With r2SCAN meta-GGA, we obtain for interstitial nitrogen ($\mathrm{N_{i}}$) in Ni$_{2}$Sn (P6$_{3}$/mmc) (remark: with the framework broken) a N–host binding energy for a single guest atom of -1.54 eV. Calculations on interstitial nitrogen ($\mathrm{N_{i}}$) in monoclinic Pt$_{3}$Si with r2SCAN meta-GGA (remark: with the framework broken) yield a N–host binding energy for a single guest atom of -3.12 eV. Calculations on interstitial nitrogen ($\mathrm{N_{i}}$) in UAl$_{4}$ (Imma) with r2SCAN meta-GGA yield a N–host binding energy for a single guest atom of 1.08 eV, a volume occupied by a single inserted N atom of 5.1 Å3 and a net cell magnetic moment change ΔM for one added N atom of 0.08 Bohr magnetons. With r2SCAN meta-GGA, we obtain for interstitial nitrogen ($\mathrm{N_{i}}$) in Y$_{3}$IrO (Cmcm) (remark: with one O atom pushed out of its site, with the framework broken) a N–host binding energy for a single guest atom of 2.80 eV. Calculations on interstitial nitrogen ($\mathrm{N_{i}}$) in ScHf$_{5}$ (P$\bar{6}$2m) with r2SCAN meta-GGA yield a N–host binding energy for a single guest atom of 4.02 eV, a volume occupied by a single inserted N atom of 3.8 Å3 and a net cell magnetic moment change ΔM for one added N atom of 0.00 Bohr magnetons. With r2SCAN meta-GGA, we obtain for interstitial N in Y2HfN3 (Immm) a N–host binding energy for a single guest atom of -1.36 eV, a volume occupied by a single inserted N atom of 10.4 Å3 and a net cell magnetic moment change ΔM for one added N atom of 0.00 Bohr magnetons. Calculations on interstitial nitrogen ($\mathrm{N_{i}}$) in Sr$_{2}$Al$_{3}$ (Fdd2) with r2SCAN meta-GGA (remark: in a cell of 20 atoms) yield a N–host binding energy for a single guest atom of 1.57 eV and a volume occupied by a single inserted N atom of -1.4 Å3. With r2SCAN meta-GGA, we obtain for interstitial N in antifluorite Mg2Ge (Fm-3m) (remark: may include the filling of a band) a N–host binding energy for a single guest atom of -0.45 eV. With r2SCAN meta-GGA, we obtain for interstitial N in Zr4AlC2 (Cmcm) a N–host binding energy for a single guest atom of 2.39 eV, a volume occupied by a single inserted N atom of 1.0 Å3 and a net cell magnetic moment change ΔM for one added N atom of 0.00 Bohr magnetons. Calculations on interstitial nitrogen ($\mathrm{N_{i}}$) in ScMg$_{2}$Cu (I4/mmm) with r2SCAN meta-GGA yield a N–host binding energy for a single guest atom of 2.69 eV, a volume occupied by a single inserted N atom of -5.4 Å3 and a net cell magnetic moment change ΔM for one added N atom of 0.00 Bohr magnetons. Calculations on interstitial N in Sc2AsS (R-3m) with r2SCAN meta-GGA yield a N–host binding energy for a single guest atom of -0.08 eV, a volume occupied by a single inserted N atom of 16.6 Å3 and a net cell magnetic moment change ΔM for one added N atom of 0.00 Bohr magnetons. Calculations on interstitial nitrogen ($\mathrm{N_{i}}$) in Ti$_{5}$Si$_{3}$ (P6$_{3}$/mcm) with r2SCAN meta-GGA yield a N–host binding energy for a single guest atom of 3.91 eV, a volume occupied by a single inserted N atom of -2.6 Å3 and a net cell magnetic moment change ΔM for one added N atom of 0.00 Bohr magnetons. Calculations on interstitial N in Mo3Pd13 (Amm2) with r2SCAN meta-GGA yield a N–host binding energy for a single guest atom of 0.17 eV, a volume occupied by a single inserted N atom of 8.6 Å3 and a net cell magnetic moment change ΔM for one added N atom of 0.00 Bohr magnetons. With r2SCAN meta-GGA, we obtain for interstitial N in MnFe14Si (Cmmm) a N–host binding energy for a single guest atom of 0.40 eV, a volume occupied by a single inserted N atom of 7.6 Å3 and a net cell magnetic moment change ΔM for one added N atom of -0.07 Bohr magnetons. With r2SCAN meta-GGA, we obtain for interstitial N in α-MgPd3 (I4/mmm) a N–host binding energy for a single guest atom of -1.06 eV, a volume occupied by a single inserted N atom of 10.3 Å3 and a net cell magnetic moment change ΔM for one added N atom of 0.00 Bohr magnetons. With r2SCAN meta-GGA, we obtain for interstitial nitrogen ($\mathrm{N_{i}}$) in FeGa (R$\bar{3}$m) a N–host binding energy for a single guest atom of -1.18 eV, a volume occupied by a single inserted N atom of 7.7 Å3 and a net cell magnetic moment change ΔM for one added N atom of 0.27 Bohr magnetons. Calculations on interstitial nitrogen ($\mathrm{N_{i}}$) in Sc$_{5}$S$_{7}$ (C2/m) with r2SCAN meta-GGA yield a N–host binding energy for a single guest atom of -0.70 eV, a volume occupied by a single inserted N atom of 9.5 Å3 and a net cell magnetic moment change ΔM for one added N atom of 0.00 Bohr magnetons. Calculations on interstitial nitrogen ($\mathrm{N_{i}}$) in cubic Ti$_{2}$C with r2SCAN meta-GGA yield a N–host binding energy for a single guest atom of 4.32 eV, a volume occupied by a single inserted N atom of -1.5 Å3 and a net cell magnetic moment change ΔM for one added N atom of 0.00 Bohr magnetons. Calculations on interstitial nitrogen ($\mathrm{N_{i}}$) in Mg$_{3}$Te$_{2}$Se (Cc) with r²SCAN+rVV10 yield a N–host binding energy for a single guest atom of -2.75 eV, a volume occupied by a single inserted N atom of 7.0 Å3 and a net cell magnetic moment change ΔM for one added N atom of 1 Bohr magnetons. Calculations on interstitial N in LuMg4Ga2 (Cmmm) with r2SCAN meta-GGA yield a N–host binding energy for a single guest atom of 1.48 eV, a volume occupied by a single inserted N atom of 3.1 Å3 and a net cell magnetic moment change ΔM for one added N atom of 0.00 Bohr magnetons. Calculations on interstitial nitrogen ($\mathrm{N_{i}}$) in Pd$_{5}$B (P2$_{1}$/c) with r2SCAN meta-GGA yield a N–host binding energy for a single guest atom of -2.10 eV, a volume occupied by a single inserted N atom of 11.4 Å3 and a net cell magnetic moment change ΔM for one added N atom of 0.00 Bohr magnetons. With r2SCAN meta-GGA, we obtain for interstitial N in Mo2AlC MAX phase (P63/mmc) a N–host binding energy for a single guest atom of 1.18 eV, a volume occupied by a single inserted N atom of 4.6 Å3 and a net cell magnetic moment change ΔM for one added N atom of 0.00 Bohr magnetons. Calculations on interstitial nitrogen ($\mathrm{N_{i}}$) in Eu$_{5}$Al$_{9}$ (R$\bar{3}$m) with r2SCAN meta-GGA yield a N–host binding energy for a single guest atom of 1.65 eV, a volume occupied by a single inserted N atom of -2.3 Å3 and a net cell magnetic moment change ΔM for one added N atom of 0.77 Bohr magnetons. With r²SCAN+U, we obtain for interstitial nitrogen ($\mathrm{N_{i}}$) in CaNiVO(PO$_{4}$)$_{2}$ (Pnma) a N–host binding energy for a single guest atom of -3.47 eV, a volume occupied by a single inserted N atom of 11.0 Å3 and a net cell magnetic moment change ΔM for one added N atom of 1 Bohr magnetons.